{"formula": "tin dioxide", "sg": "I-42d", "case": "(110) surface, 8.3 Å thick film", "xc": "HSE06@PBE", "E_vac − E_VBM [eV]": 9.43, "observed": "SnO2 (P42/mnm): ionisation energy = 7.9 eV"}
{"formula": "Ga4Al2P5Sb", "sg": "P1", "case": "neutral Sb on the Ga site (Sb_{Ga}) (site 2 of 4), relative to the pure elements, supercell of 24 atoms", "xc": "PBEsol", "remark": "doubtful", "E_form [eV]": 2.66}
{"formula": "Al5P2As2Sb", "sg": "Imm2", "case": "(010) surface, 6.0 Å thick film", "xc": "LDA", "E_surf [J/m^2]": 0.97}
{"formula": "Bi2Sb2Te3S3", "sg": "Cm", "xc": "PBE+D3(BJ)", "formation energy [eV/atom]": -0.25}
{"formula": "tetragonal bismuth oxyiodide", "case": "nanosheet, 3-layer-thick film", "xc": "r2SCAN+rVV10", "E_vac − E_VBM [eV]": 6.61}
{"formula": "GaAl5P4Sb2", "sg": "P1", "xc": "PBEsol", "theoretical widest gap in the density of states around E_F [eV]": 0.249, "theoretical energy separation between the highest filled and lowest empty states [eV]": 0.249}
{"formula": "Ga2NP", "sg": "R3m", "case": "neutral N interstitial, 28-atom cell, from the pure elements", "xc": "PET-MAD-S 1.6 (machine-learned potential)", "E_form [eV]": 2.30}
{"formula": "Hf3Zr2TiN6", "sg": "C2/m", "case": "(100) surface, 9.5 Å thick film", "xc": "r2SCAN", "remark": "doubtful: it includes the strain energy of another functional's geometry", "E_surf [J/m^2]": 2.82}
{"formula": "ordered AlAs0.5Sb0.5", "sg": "R3m", "case": "Ge-on-Sb substitution (Ge_{Sb}), 1/7 substitution", "xc": "r2SCAN", "a [Å]": 4.149, "unit cell dimension c [Å]": 20.64, "average distance from the dopant site to its 4 nearest neighbors [Å]": 2.447, "change in average atomic volume [%]": -1.823}
{"formula": "Au4Pb2As2PSb", "sg": "Cm", "xc": "PET-MAD-S 1.6 (machine-learned potential)", "formation energy [eV/atom]": 0.02}
{"formula": "O1-nickel dioxide", "case": "nanosheet, 3-layer-thick film", "xc": "PBE+D3(BJ)", "⟨d_NN⟩ [Å]": 1.881, "thickness d from the bottommost to the topmost atom [Å]": 10.80, "average layer spacing d_avg [Å]": 4.454}
{"formula": "Ta2NbC3", "sg": "P-3m1", "case": "Ti-on-Nb substitution (Ti_{Nb}), 1/4 substitution", "xc": "PBEsol", "DOS within ~0.4 eV of E_F [states/eV per atom]": 0.324}